Calculated properties

At the detailed balance with unit sticking on rev-vdW-DF2 level, CHCCHCHCHO on Pt(111) (remark: this method missed its lab check on binding energies) shows a log10 of the rate constant for desorption in s⁻¹ at 200 °C of -14.4, a log10 of the rate constant for desorption in s⁻¹ at 300 °C of -8.3 and a log10 of the rate constant for desorption in s⁻¹ at 400 °C of -4.1.
At the detailed balance with unit sticking on optB88-vdW//rev-vdW-DF2 level, adsorbed Al(N(CH3)2)Cl2 on the Al-terminated (10-11) facet of Ni2Al3 (remark: the same calculation in rev-vdW-DF2 missed its lab check on binding energies) shows a log10 of the rate constant for desorption in s⁻¹ at 200 °C of -12.8, a log10 of the rate constant for desorption in s⁻¹ at 300 °C of -7.4 and a log10 of the rate constant for desorption in s⁻¹ at 400 °C of -3.6.
According to detailed balance with unit sticking on optB88-vdW//rev-vdW-DF2, AlHCl2 on aluminum-terminated D0₂₃-structured ZrAl3(110) (remark: the same calculation in rev-vdW-DF2 missed its lab check on binding energies) has a log10 of the rate constant for desorption in s⁻¹ at 200 °C of -4.7, a log10 of the rate constant for desorption in s⁻¹ at 300 °C of -1.0 and a log10 of the rate constant for desorption in s⁻¹ at 400 °C of 1.6.
At the detailed balance with unit sticking on RPBE//rev-vdW-DF2 level, CH3 on Rh(100) (remark: the same calculation in rev-vdW-DF2 missed its lab check on binding energies) shows a log10 of the rate constant for desorption in s⁻¹ at 200 °C of 0.2, a log10 of the rate constant for desorption in s⁻¹ at 300 °C of 3.0 and a log10 of the rate constant for desorption in s⁻¹ at 400 °C of 4.9.
According to detailed balance with unit sticking on optB88-vdW//rev-vdW-DF2, Al(CH3)2Cl adsorbed on Al/Cu-terminated θ-CuAl2(101) (remark: the same calculation in rev-vdW-DF2 missed its lab check on binding energies) has a log10 of the rate constant for desorption in s⁻¹ at 200 °C of 3.8, a log10 of the rate constant for desorption in s⁻¹ at 300 °C of 6.0 and a log10 of the rate constant for desorption in s⁻¹ at 400 °C of 7.6.